First-principles data

We ran r²SCAN on Sn solute at the Σ11 (113)/[1-10] symmetrical tilt grain boundary of bcc Mo (substituting on the most compressed Mo site, one solute atom per 0.99 nm²) (remark: this method missed its lab check) and found that its energy change on moving the solute from a substitutional site in bulk Mo to the segregation site is -0.30 eV.

We ran r2SCAN+rVV10 with HSE06 band edges on a P-for-S substitution (P_S) in galena (lead sulphide) in No. 225 (in the growth that favours it most, with chemical potentials relative to the elements of -0.04 eV for P and -1.31 eV for S) (remark: not checked against measurements) and found that its E_f(q = +1, EF = E_VBM) is 1.32 eV, its E_f(q = -1, EF = E_VBM) is 0.65 eV and its formation energy (EF = Eg/2) is 0.24 eV.

We ran r²SCAN on S on N's site with added H near the interface of Al2O3 on GaN(0001) (4.1 Å into the GaN from interface 1, the Ga face, (0001), of GaN against Al2O3) (remark: one site in one model; not checked against measurements) and found that its energy gained by moving H from an interstitial site 5.1 Å into GaN to the bound site, EF at the conduction-band edge of GaN is 0.58 eV.

When a C atom (in C10H15Sr; bonded to 3 C and Sr; one of 5 alike) of reacted Sr(C5Me5)2 (split into C10H15Sr (on O) and C10H16 (with H from the slab, with no bond to the surface)) on α-cristobalite SiO2 (101) with silanol number αOH = 4.9 nm⁻² (single silanols) (coverage 0.61 per nm²) is calculated with r2SCAN ΔSCF on r2SCAN+rVV10 geometries (remark: its lab check passed, but had no case like this; other products may be lower), the C 1s core ionization energy (relative to the vacuum level of the surface with no adsorbate, calibrated using one experimental peak) is 288.53 eV.

When the ligand transfer F* + AlH(CH3)2 → H* + AlF(CH3)2, which hands H to a top Al atom (originally bonded to 5 F) on 5-fold site of α-AlF3(01-12) (1.92 nm² cell) is calculated with r2SCAN+rVV10, the bond length of the newly formed H–Al bond in the product state is 1.65 Å.

We ran PBEsol ΔSCF on r2SCAN+rVV10 geometries on a C atom (in C7H11NZr; bonded to 3 H and N; one of 2 alike) of the adsorbed product of the step O-H* + O-Zr(C5H5)(NMe2)2* → (O)2Zr(C5H5)(NMe2)* + HNMe2 (earlier: ZrCp(NMe2)3 binds at O-H and loses NMe2 as HNMe2) on hydroxylated α-Al2O3(0001) termination with 15.3 μ-OH/nm² (coverage 0.73 per nm²) (remark: not checked against measurements; the product may have lower forms) and found that its XPS chemical shift of C 1s relative to carbon bonded to 3 H and N in gaseous cyclopentadienyl tris(dimethylamino)zirconium is -1.39 eV.

When the Ge–Mg complex (Ge_Zr–Mg_Zr) in monoclinic zirconium oxide (charge -1, spin 1/2, about C1 symmetry, nucleus: Ge with 6 O at 1.85 to 2.04 Å, part of the defect, 1.85 Å from the atom with the most spin) is calculated with r2SCAN on HSE06 geometries (remark: this charge is never the stable one), the CQ(⁷³Ge) is 9.47 MHz and the ∫(ρ↑ − ρ↓) dV over the atom's Voronoi cell is -0.006 electrons.

When the Pt–Te complex (Pt_Si–Te_Si) in c-elemental silicon (net spin 0 μB at charge +2 and 1 μB at charge +1) is calculated with HISS (remark: such barriers missed their lab check, and real ones can be far lower), the nonradiative electron capture barrier in the Marcus approximation, charge state +2 before capture is 1.34 eV, the Eb,p (classical, CC diagram, q = +1 before capture) is 0.06 eV and the ΔEb for h⁺ capture (Marcus), initial charge state +1 is 0.06 eV.

We ran TASK on r2SCAN geometries on α-Ga2O3 (R-3c) with Ce on 3.12% of the Ga sites (1.3×10²¹ cm⁻³) (periodic array of neutral dopants, at the undoped r2SCAN lattice, no spin-orbit coupling) (remark: the same calculation in HSE06 missed its lab check; dopant states pin the Fermi level, so the carrier count is an estimate) and found that its optical effective mass for E ∥ c (pure host, rigid bands, equal electron count) is 0.334 mₑ and its basal-plane (⊥ c) electron conductivity mass of the pristine host under equivalent rigid-band n-type doping is 0.322 mₑ.

We ran r2SCAN on r2SCAN+rVV10 geometries on a surface W atom (bonded to 10 W, and to Ti and I of the adsorbate; level with the adsorbate-free surface's top heavy atom; one of 4 alike) beside reacted TiI4 (split into I3Ti (on W) and I (on W)) on bare W(110) (coverage 0.88 per nm²) (remark: other products may be lower) and found that its W Bader charge (ground state) is -0.08 e, its atoms-in-molecules (AIM) charge on W with the core vacancy present and its charge counted is -0.68 e and its CLS_max − CLS_min for W 4f7/2 over like atoms (initial state) is 0.29 eV.

When a Zn atom (bonded to 4 O at 1.96 to 2.08 Å) in Ga-Zn-O in the amorphous phase (Ga:Zn at. ratio 1:2) (defect-free, quenched sample 4) is calculated with r²SCAN (remark: such values missed their lab check; a learned potential made the glass; the sign means little, as η is near 1), the ⁶⁷Zn quadrupole coupling constant (C_Q) is -22.8 MHz and the asymmetry ηQ of the quadrupole coupling tensor is 0.90.

When one CO molecule in non-crystalline As2Se3 (at one cell's lowest site, centred 3.2 Å from the nearest atom of the undisturbed glass, closest contact O to As 3.23 Å) is calculated with r2SCAN+rVV10 (remark: not checked against measurements; a learned potential made the glass), the binding energy of the dissolved species in the host (free gas as zero, negative if bound) is -0.26 eV and the zero-point energy (ZPE) contribution to the energy of solution is 0.02 eV.

We ran ωB97M-V/SMD//B3LYP-D4 on the aqueous cleavage of the Si-As bond of SiH2(OH)-AsH2 (a cluster model of arsenic-doped silicon) by HF with H3O⁺ (3 further explicit waters, etchant at 1 mol/L, its parts already together, associative path) (remark: this method missed its lab check; in ωB97M-V/SMD it lies below a neighboring minimum, so is no barrier from that side) and found that its Gibbs free energy change at 25 °C from the isolated reactants to the third transition state (transfer of hydrogen) is 23.6 kJ/mol.

We ran GGA-PBEsol on supported Mo_6 cluster on bare β-phase Si3N4(0001) (lowest form found, unreacted with the surface) (remark: the same calculation in r2SCAN+rVV10 missed its lab check; an atom lies within the surface; the intact adatom is only metastable; the program warned about an electronic state; a cluster reacted with the surface in this method; the surface is metastable, as it has a lower form; the flat form isn't level) and found that its energy gain per atom on clustering of isolated adatoms (positive if clustering is favourable) is -0.06 eV and its reaction energy for cluster(N) → cluster(N−1) + isolated adatom, all adsorbed is -0.17 eV.

We ran r2SCAN+rVV10 on a surface O atom (bonded to Ga, and to Si of the adsorbate; level with the adsorbate-free surface's top heavy atom) beside the adsorbed product of the step O-H* + Si2Cl6 → O-Si(SiCl3)Cl2* + HCl (SiCl3 = trichlorosilyl) on OH/H2O-terminated GaN(0001) (3:1, one adsorbate on each top Ga atom) (coverage 0.95 per nm²) (remark: the slab has an unscreened polarization field; the surface is metastable, as it has a lower form; the product may have lower forms) and found that its bonded O–Ga distance is 1.84 Å and its interatomic distance of the O-Si bond (substrate to adsorbate) is 1.58 Å.

We ran r²SCAN on an O atom (bonded to 3 In; 2.83 Å from the defect) at an O vacancy (charge +2; the missing O was bonded to 1 In and 2 Ga; nearest metals In at 2.2 Å, Ga at 2.4 Å, Ga at 2.8 Å, In at 2.9 Å and In at 3.4 Å) in In-Ga-O in the amorphous phase (In:Ga at. ratio 1:1) (remark: such values missed their lab check; a learned potential made the glass; includes a lasting rearrangement of the glass) and found that its NQCC C_Q for ¹⁷O is 5.06 MHz and its asymmetry ηQ of the quadrupole coupling tensor is 0.44.